Calculated properties

Calculations on interstitial O at the coincidence interface of tetragonal MoSi2(110) with Ti(0001) (one impurity atom per 0.71 nm², near-coincidence match of 4:9 surface cells, in-plane rotation 0.1°, misfit accommodated by straining the titanium 2.8% and 2.5%) with PBEsol (remark: the same calculation in r2SCAN missed its lab check; an idealized interface, with no sites tried inside the Ti; the conductor would break within itself first) yield a Rice-Wang change in cleavage work per impurity atom (negative when embrittling), impurity left on the Ti side of the cleaved interface of -1.47 eV.
With RPBE//rev-vdW-DF2, we obtain for vtms adsorbed on Cu(111) (vtms: vinyltrimethylsilane, SiC5H12) (remark: the same calculation in rev-vdW-DF2 missed its lab check) an adsorption energy, with more negative values meaning stronger binding of 0.61 eV and a reaction energy to form it from the gases CH4, SiH4 and H2 of 4.30 eV.
With rev-vdW-DF2, we obtain for P-for-S substitution in a freestanding 1T-phase SnS2 monolayer (remark: a lower bound, as the guest's own compounds aren't counted; not checked against measurements) a neutral formation energy, Sn-rich, with P from black P of 1.68 eV and a neutral formation energy, S-rich, with P from black P of 2.24 eV.
Calculations on a V_O–N complex (2 N in place of 2 O next to the vacancy) near the a-SiO2/a-InGaZnO4 interface in model 2 (in the amorphous InGaZnO4, 6.6 Å away from interface 1) with r2SCAN (remark: one site in one model; one charge is only metastable; the defect moves or rebonds away from this site; an unsure charge correction; the same calculation in HSE06 missed its lab check) yield a thermodynamic transition level ε(+2/+1) relative to the valence band maximum of amorphous InGaZnO4 of 3.26 eV.
Calculations on Ba-substituted perovskite SrTiO3 (3 Ba on Sr sites per 4 formula units) (lowest arrangement found, (001) film at -3% biaxial strain, space group P4mm, pseudocubic axes a ≤ b) with LDA (remark: the same calculation in PBEsol on the r2SCAN+rVV10 structure missed its lab check; for one orientation of the dopants) yield an optical dielectric constant along the a axis of 6.30, a bb component of the electronic dielectric tensor of 6.30 and an electronic (ion-clamped) permittivity along c of 5.41.
Calculations on H2 adsorbed on N-WF5* on amorphous Si3N4 (4.3 NH2 nm⁻², 4.3 NH nm⁻²) formed from WF6 and N-H* by HF elimination (1.16 nm² supercell) with optB88-vdW//r2SCAN+rVV10 (remark: not checked against measurements; one patch of a glass that a learned potential made; the precursor's own reaction is doubtful; the slab has a lower form) yield a molecular adsorption energy (negative if bound) of -0.12 eV.
With r2SCAN+rVV10, we obtain for adsorbed HfBr4 on bare Co(0001) (molecular adsorption, coverage 1.19 nm⁻²) an E_def(surface) of 0.32 eV, an adsorbate deformation energy of 2.91 eV, an adsorbate-surface interaction energy relative to the deformed fragments of -6.12 eV, an E_ads,nl (nonlocal dispersion part of the adsorption energy) of -0.96 eV, a ΔZPE of adsorption of 0.00 eV and a highest-frequency harmonic mode of the adsorbate of 200 cm-1.
Calculations on ScRuP (space group P-62m) (r2SCAN structure) with HSE06 + Boltzmann transport with a constant mean free path (remark: the same calculation in r2SCAN missed its lab check; so anisotropic that a polycrystal's value can lie far from the mean) yield an ordinary R_H at 295 K (H ∥ a, low-field limit, negative if electron-like) of -7.65 ×10⁻¹⁰ m³/C, a low-field ordinary Hall coefficient R_H at 295 K for B ∥ c of 52.1 ×10⁻¹⁰ m³/C and an orientation-averaged normal Hall coefficient at 295 K (low field, negative for n-type conduction) of 12.3 ×10⁻¹⁰ m³/C.
Calculations on the splitting of surface-bound Si2H6 into 2 surface-bound SiH3 fragments on silicon-terminated CoSi2(111) with harmonic transition-state theory on rev-vdW-DF2 (remark: this method missed its lab check on barriers) yield a 300 °C reverse rate constant per site at unit coverages, log10(k/s⁻¹) of -6.9 and a log10 of the fraction of gas-phase collisions with the surface that lead to reaction at 300 °C of -7.3.
With ωB97M-V//PBE0-D3(BJ), we obtain for the gas-phase reaction SiBr2I2 → SiBr2I + I a reaction enthalpy Δ_rH at T = 298 K of 273.7 kJ mol⁻¹.
With RPBE on r2SCAN geometries, we obtain for interstitial ruthenium (Ru_i) diffusion in TiN (space group No. 225) (remark: not checked against measurements) a migration barrier in all three dimensions of 0.68 eV and a transition-state solution energy of Ru, highest saddle, vs. elemental bulk Ru of 9.62 eV.
Calculations on dissociative electron attachment to gas-phase SiH3(NH2) yielding SiH2(NH2)⁻ + H with CCSD(T)//ωB97X-D3(BJ) (remark: not checked against measurements) yield a thermodynamic threshold (T = 0 K) of 2.87 eV.